DFT results

PET-MAD-S 1.6 (machine-learned potential) run on NbW2ReS8 (space group Pmm2) (remark: doubtful: it includes the strain energy of another functional's geometry) finished: formation energy = -0.9 eV per atom
HSEsol run on germanium(II) sulfide (GeS), isolated sheet finished: electron affinity = 3.1 eV
DFT (PBEsol) run on Ga3PAs2(1 0 0) surface (space group Pmn21, no. 31), 5.9 Å film finished: mean distance to the nearest neighbour = 2.391 Å, distance between the film's outermost nuclei = 4.525 Å, shortest distance between two atoms = 2.324 Å
DFT (PBE) run on Cd2ZnSSe2(1 0 0) surface (space group I-4m2, no. 119), 8.4 Å film finished: surface energy = 0.3 J/m²